crystal  symmetry  functional  remark  result
LiSi2As3  Cc, No. 9  r2SCAN+D4  -  atomic volume 21.1 Å3/atom
LaOsIr2Al2  Cmmm, No. 65  DFT (r2SCAN)  the magnetic order is undecided  net magnetic moment μ 0.00 μ_B/atom
K3BF6  Fm-3m, No. 225  DFT (r2SCAN)  -  electronic dielectric constant 2.05; minimum optical vibrational frequency -19 1/cm; maximum phonon frequency ω_max at Γ (with NAC) 695 1/cm; Pekar factor 1/ε_∞ − 1/ε_0 0.405
HfIr3B  Pm-3m, No. 221  DFT (r2SCAN)  -  net magnetic moment μ 0.00 μ_B/atom
Tb2GeTe  R-3m  PBEsol, quasi-harmonic to first order  -  PBEsol coefficient of linear thermal expansion (CLTE) at 300 K, averaged over the three axes 11.0 ppm/°C; DFT-PBEsol average linear TEC in the range 300–1000 K 11.2 ppm/°C; average Grüneisen parameter at 300 K (PBEsol) 1.44; thermal pressure coefficient αK_T at 300 K (PBEsol) 2.19 MPa/K
NiVO3  P-1, No. 2  r2SCAN+U  -  formation energy per atom -1.97 eV per atom
AgBiCdSe3  P3m1, No. 156  DFT (r2SCAN)  -  clamped-ion permittivity ε_∞ computed with the r2SCAN functional 16.01
α-cuprous aluminum tetrachloride  -  rev-vdW-DF2  -  net magnetic moment μ 0.00 μ_B/atom
YP8I3  P-1  r2SCAN+rVV10  or more  hole effective mass in the heaviest direction 50 mₑ
WI2F6  Fmmm, No. 69  optB86b-vdW  -  formation energy per atom -2.13 eV per atom
RbZn(NO2)3  R3, No. 146  DFT (r2SCAN)  -  atomic volume 12.5 Å3/atom
CuNbCl6  P3, No. 143  r2SCAN+D4  -  net magnetic moment μ 0.00 μ_B/atom
Al4CrO5(OH)5  Pnma, No. 62  r2SCAN+rVV10  -  formation energy per atom -2.43 eV per atom
La3P2I  Immm  r2SCAN+rVV10  -  formation energy per atom -1.69 eV per atom
Y2Mg3Pd  P4/mmm, No. 123  DFT (PBEsol)  -  formation energy per atom -0.33 eV per atom
LiSc2Os  Fm-3m  isotropic Eliashberg theory in PBEsol  -  isotropic Eliashberg T_c 0.1 K